First-principles data

| formula | symmetry | method | result |
|---|---|---|---|
| Tl$_{3}$Ac$_{2}$PuS$_{6}$ | C2/m | r2SCAN+rVV10 shifted to the HSE06 gap | static index of refraction (electronic only) 2.31; ion-clamped dielectric constant 5.35; n(589 nm) 2.40; birefringence in the long-wavelength limit 0.027; birefringence (λ = 589 nm) 0.035; Abbe number 21 |
| Li3YS3 | R-3 | r2SCAN shifted to the HSE06 gap | static index of refraction (electronic only) 2.11; ion-clamped dielectric constant 4.46; n(589 nm) 2.19; birefringence in the long-wavelength limit 0.021; birefringence (λ = 589 nm) 0.026; Abbe number 19 |
| MgAl$_{2}$Se$_{4}$ | P$\bar{4}$2m | r2SCAN+rVV10 shifted to the HSE06 gap | static index of refraction (electronic only) 2.27; ion-clamped dielectric constant 5.15; n(589 nm) 2.37; birefringence in the long-wavelength limit 0.014; birefringence (λ = 589 nm) 0.021; Abbe number 18 |
| SrCrReO$_{6}$ | P312 | r2SCAN+U shifted to the HSE06 gap | static index of refraction (electronic only) 2.23; ion-clamped dielectric constant 4.95; n(589 nm) 2.39; birefringence in the long-wavelength limit 0.203; birefringence (λ = 589 nm) 0.295; direct-transition absorption onset at α = 1 × 10⁴ cm⁻¹ 2.72 eV |
| Mn3OF5 | C2/m | r2SCAN+U shifted to the HSE06 gap | static index of refraction (electronic only) 1.97; ion-clamped dielectric constant 3.87; n(589 nm) 1.87; birefringence in the long-wavelength limit 0.619; birefringence (λ = 589 nm) 1.128; direct-transition absorption onset at α = 1 × 10⁴ cm⁻¹ 1.80 eV |
| NbS2I2 | C2/m | r2SCAN+rVV10 shifted to the HSE06 gap | static index of refraction (electronic only) 2.56; ion-clamped dielectric constant 6.54; n(589 nm) 2.77; birefringence in the long-wavelength limit 0.235; birefringence (λ = 589 nm) 0.346; direct-transition absorption onset at α = 1 × 10⁴ cm⁻¹ 2.59 eV |
| CsK3Na2As2 | P3m1 | r2SCAN+rVV10 shifted to the HSE06 gap | static index of refraction (electronic only) 2.57; ion-clamped dielectric constant 6.61; n(589 nm) 3.41; birefringence in the long-wavelength limit 0.043; birefringence (λ = 589 nm) 0.173; direct-transition absorption onset at α = 1 × 10⁴ cm⁻¹ 1.02 eV |
| Bi$_{2}$OSF$_{2}$ | Pmc2$_{1}$ | r2SCAN shifted to the HSE06 gap + SOC | static index of refraction (electronic only) 2.52; ion-clamped dielectric constant 6.37; n(589 nm) 2.70; birefringence in the long-wavelength limit 0.192; birefringence (λ = 589 nm) 0.246; Abbe number 10 |